Relaxed structures from a DFT study of the step O-SiMe3* + MoO2Cl2 → O-MoO2Cl* + SiMe3Cl (earlier: SiMe3(NMe2) binds at O-H and loses NMe2 as HNMe2) on α-cristobalite SiO2(101) with 4.9 single silanols per nm²

They can include metastable forms, forms that only their symmetry keeps from distorting, and reference structures, such as a clean host or a free molecule. Many lattices were held, and may come from another functional. Learned potentials proposed many of the starting structures, and made any amorphous part.

A slab (1 Cl, 15 H, 1 Mo, 66 O and 32 Si atoms), relaxed in r2SCAN+rVV10 with the first 40 atoms held:
115
Lattice="12.8567 0 0 -2.0524 12.6918 0 0 0 21" pbc="T T F"
H 7.08 2.814 4.75
H 3.353 5.987 4.75
H -0.375 9.16 4.75
H 8.755 12.333 4.75
H 1.73 0.184 5.224
H 10.859 3.357 5.224
H 7.132 6.53 5.224
H 3.405 9.703 5.224
O 5.86 1.102 6.082
Si 6.589 2.542 6.105
O 2.133 4.275 6.082
Si 2.862 5.715 6.105
O 11.262 7.448 6.082
Si -0.866 8.888 6.105
O 7.535 10.621 6.082
Si 8.264 12.061 6.105
O 9.266 0.518 6.524
O 5.539 3.691 6.524
O 1.812 6.864 6.524
O 10.942 10.037 6.524
Si 2.254 0.294 6.593
O 0 2.816 6.648
Si 11.383 3.467 6.593
O 9.129 5.989 6.648
Si 7.656 6.64 6.593
O 5.402 9.162 6.648
Si 3.929 9.813 6.593
O 1.675 12.335 6.648
O 2.383 1.84 7.04
O 11.512 5.013 7.04
O 7.785 8.186 7.04
O 4.058 11.358 7.04
Si 5.232 0.017 7.095
Si 1.505 3.19 7.095
Si 10.634 6.363 7.095
Si 6.907 9.536 7.095
O 7.806 2.577 7.164
O 4.078 5.75 7.164
O 0.351 8.923 7.164
O 9.48 12.096 7.164
Si 9.107 1.719 7.608
O 10.409 2.674 7.617
Si 5.378 4.895 7.605
O 6.681 5.849 7.617
Si 1.645 8.062 7.595
O 2.951 9.017 7.62
Si 10.783 11.239 7.603
O -0.772 12.195 7.616
O 5.228 0.655 8.58
O 1.538 3.84 8.567
O 10.659 7.013 8.569
O 6.94 10.156 8.585
O 8.92 1.155 9.113
O 5.188 4.346 9.114
O 1.4 7.447 9.067
O 10.612 10.665 9.103
Si 4.599 0.434 10.047
O 0.102 2.151 9.968
Si 0.867 3.578 10.005
O 9.229 5.336 9.984
Si 10.002 6.761 10.017
O 5.463 8.531 10.028
Si 6.296 9.923 10.043
O 1.772 11.698 10.062
O -0.172 4.769 10.336
O 3.584 1.632 10.417
O 8.98 7.96 10.363
O 5.292 11.149 10.365
Si 9.416 1.362 10.646
Si 5.677 4.551 10.646
Si 1.924 7.625 10.583
Si 11.092 10.874 10.637
O 3.397 6.985 10.736
O 10.892 0.752 10.871
O 7.149 3.935 10.865
O 2.075 9.195 10.94
O -0.293 10.244 10.881
O 9.522 2.926 11.033
O -1.631 12.439 11.015
O 5.793 0.459 11.135
Si 12.441 1.124 11.119
O 2.022 3.616 11.132
Si 8.693 4.309 11.126
O 5.787 6.112 11.069
O 11.173 6.778 11.133
Si 4.899 7.461 11.099
Si 1.265 10.574 11.106
O 7.449 9.916 11.173
Si 3.35 2.788 11.539
Si -0.387 5.885 11.494
Si 8.792 9.073 11.535
Si 5.048 12.278 11.498
O 8.379 0.568 11.607
O 4.632 3.772 11.601
O 0.905 6.862 11.581
O 10.035 10.111 11.582
O 4.995 8.228 12.535
O -0.198 1.827 12.574
O 8.878 5.014 12.584
O 1.602 11.113 12.608
H 9.777 5.015 12.943
O -0.738 5.161 12.908
O 4.673 11.544 12.914
H 0.688 1.751 12.957
O 2.99 2.167 12.99
H -0.399 4.269 13.048
H 8.533 7.414 13.004
O 8.652 8.37 12.981
H 5.108 10.702 13.101
H 4.823 7.736 13.341
H 3.691 1.756 13.523
O 4.847 0.539 14.265
Mo 2.269 11.618 14.269
O 0.907 11.632 15.242
Cl 3.611 10.15 15.38

A slab (1 Cl, 15 H, 1 Mo, 66 O and 32 Si atoms), relaxed in rev-vdW-DF2 with the first 40 atoms held:
115
Lattice="12.8567 0 0 -2.0524 12.6918 0 0 0 21" pbc="T T F"
H 7.08 2.814 4.75
H 3.353 5.987 4.75
H -0.375 9.16 4.75
H 8.755 12.333 4.75
H 1.73 0.184 5.224
H 10.859 3.357 5.224
H 7.132 6.53 5.224
H 3.405 9.703 5.224
O 5.86 1.102 6.082
Si 6.589 2.542 6.105
O 2.133 4.275 6.082
Si 2.862 5.715 6.105
O 11.262 7.448 6.082
Si -0.866 8.888 6.105
O 7.535 10.621 6.082
Si 8.264 12.061 6.105
O 9.266 0.518 6.524
O 5.539 3.691 6.524
O 1.812 6.864 6.524
O 10.942 10.037 6.524
Si 2.254 0.294 6.593
O 0 2.816 6.648
Si 11.383 3.467 6.593
O 9.129 5.989 6.648
Si 7.656 6.64 6.593
O 5.402 9.162 6.648
Si 3.929 9.813 6.593
O 1.675 12.335 6.648
O 2.383 1.84 7.04
O 11.512 5.013 7.04
O 7.785 8.186 7.04
O 4.058 11.358 7.04
Si 5.232 0.017 7.095
Si 1.505 3.19 7.095
Si 10.634 6.363 7.095
Si 6.907 9.536 7.095
O 7.806 2.577 7.164
O 4.078 5.75 7.164
O 0.351 8.923 7.164
O 9.48 12.096 7.164
Si 9.108 1.715 7.63
O 10.419 2.676 7.648
Si 5.38 4.89 7.627
O 6.691 5.85 7.648
Si 1.646 8.057 7.617
Si 10.782 11.234 7.624
O -0.762 12.194 7.648
O 2.96 9.018 7.651
O 5.226 0.656 8.597
O 1.541 3.852 8.577
O 10.666 7.025 8.579
O 6.947 10.165 8.597
O 8.914 1.141 9.144
O 5.181 4.328 9.144
O 1.385 7.429 9.096
O 10.583 10.651 9.13
O 0.124 2.122 9.988
Si 0.863 3.577 10.022
O 9.236 5.316 9.993
Si 9.996 6.762 10.031
O 5.451 8.521 10.036
Si 4.595 0.433 10.078
Si 6.285 9.927 10.059
O 1.774 11.679 10.103
O -0.211 4.756 10.349
O 3.557 1.63 10.445
O 8.946 7.955 10.372
O 5.262 11.155 10.372
Si 1.935 7.591 10.62
Si 9.434 1.338 10.685
Si 5.693 4.529 10.684
Si 11.092 10.839 10.672
O 3.412 6.926 10.755
O 10.914 0.699 10.9
O 7.167 3.885 10.898
O -0.292 10.165 10.878
O 2.118 9.169 10.99
O 9.575 2.91 11.084
O 5.835 6.099 11.111
Si 4.913 7.442 11.13
Si 1.263 10.537 11.142
O -1.584 12.407 11.073
O 5.788 0.482 11.185
Si 12.467 1.098 11.162
O 2.019 3.655 11.164
Si 8.717 4.291 11.163
O 11.165 6.803 11.169
O 7.431 9.934 11.215
Si -0.407 5.87 11.53
Si 5.04 12.269 11.545
Si 3.336 2.791 11.583
O 0.912 6.831 11.637
Si 8.765 9.054 11.576
O 10.032 10.082 11.641
O 8.391 0.554 11.665
O 4.644 3.76 11.663
O -0.181 1.823 12.622
O 8.904 5.021 12.626
O 4.99 8.218 12.578
O 1.54 11.07 12.673
O -0.792 5.129 12.944
H 0.722 1.764 13.001
O 2.936 2.172 13.039
H 9.816 4.998 12.986
H 8.589 7.347 13.027
O 8.581 8.322 13.018
O 4.667 11.515 12.962
H -0.45 4.225 13.077
H 5.075 10.64 13.112
H 4.988 7.685 13.389
H 3.627 1.734 13.587
O 4.731 0.51 14.354
Mo 2.136 11.581 14.362
O 0.737 11.6 15.305
Cl 3.495 10.143 15.486

A slab (1 Cl, 15 H, 1 Mo, 66 O and 32 Si atoms), relaxed in PBEsol with the first 40 atoms held:
115
Lattice="12.8567 0 0 -2.0524 12.6918 0 0 0 21" pbc="T T F"
H 7.08 2.814 4.75
H 3.353 5.987 4.75
H -0.375 9.16 4.75
H 8.755 12.333 4.75
H 1.73 0.184 5.224
H 10.859 3.357 5.224
H 7.132 6.53 5.224
H 3.405 9.703 5.224
O 5.86 1.102 6.082
Si 6.589 2.542 6.105
O 2.133 4.275 6.082
Si 2.862 5.715 6.105
O 11.262 7.448 6.082
Si -0.866 8.888 6.105
O 7.535 10.621 6.082
Si 8.264 12.061 6.105
O 9.266 0.518 6.524
O 5.539 3.691 6.524
O 1.812 6.864 6.524
O 10.942 10.037 6.524
Si 2.254 0.294 6.593
O 0 2.816 6.648
Si 11.383 3.467 6.593
O 9.129 5.989 6.648
Si 7.656 6.64 6.593
O 5.402 9.162 6.648
Si 3.929 9.813 6.593
O 1.675 12.335 6.648
O 2.383 1.84 7.04
O 11.512 5.013 7.04
O 7.785 8.186 7.04
O 4.058 11.358 7.04
Si 5.232 0.017 7.095
Si 1.505 3.19 7.095
Si 10.634 6.363 7.095
Si 6.907 9.536 7.095
O 7.806 2.577 7.164
O 4.078 5.75 7.164
O 0.351 8.923 7.164
O 9.48 12.096 7.164
Si 9.11 1.718 7.625
O 10.417 2.676 7.636
Si 5.382 4.893 7.623
O 6.689 5.852 7.635
Si 1.647 8.059 7.611
O 2.957 9.018 7.64
Si 10.785 11.237 7.62
O -0.763 12.195 7.636
O 5.212 0.64 8.598
O 1.544 3.848 8.573
O 10.67 7.016 8.577
O 6.933 10.147 8.602
O 8.934 1.167 9.148
O 5.204 4.357 9.15
O 1.389 7.442 9.091
O 10.607 10.682 9.136
O 0.117 2.133 9.979
Si 0.862 3.58 10.012
O 9.202 5.34 9.986
Si 9.99 6.766 10.023
Si 4.596 0.443 10.084
O 5.41 8.549 10.057
Si 6.28 9.927 10.069
O 1.767 11.702 10.152
O -0.208 4.761 10.324
O 8.967 7.978 10.347
O 3.574 1.65 10.443
O 5.288 11.175 10.387
Si 1.902 7.608 10.623
Si 9.42 1.383 10.695
Si 5.672 4.573 10.699
Si 11.074 10.88 10.687
O 3.379 6.962 10.788
O -0.312 10.232 10.943
O 10.9 0.777 10.956
O 7.145 3.957 10.968
O 2.064 9.18 10.996
O 9.528 2.952 11.092
O 5.789 6.138 11.131
O -1.631 12.442 11.1
O 5.802 0.506 11.167
Si 12.459 1.149 11.181
O 2.013 3.66 11.151
Si 8.701 4.345 11.182
O 11.152 6.788 11.161
Si 4.875 7.479 11.156
O 7.425 9.911 11.219
Si 1.25 10.562 11.183
Si -0.42 5.857 11.51
Si 5.045 12.295 11.541
Si 3.33 2.806 11.576
O 0.881 6.833 11.626
Si 8.772 9.053 11.564
O 10.011 10.107 11.632
O 8.385 0.584 11.666
O 4.62 3.791 11.658
O -0.138 1.904 12.615
O 8.959 5.086 12.624
O 4.961 8.253 12.599
O 1.581 11.053 12.714
H 0.79 1.873 12.942
O -0.813 5.093 12.906
H 9.895 5.056 12.928
O 2.916 2.191 13.024
H -0.504 4.166 12.993
H 8.655 7.32 12.977
O 8.61 8.297 12.991
O 4.646 11.561 12.959
H 5.038 10.679 13.118
H 5.009 7.712 13.403
H 3.6 1.717 13.564
O 4.703 0.593 14.276
Mo 2.21 11.64 14.355
O 0.841 11.622 15.325
Cl 3.632 10.336 15.538
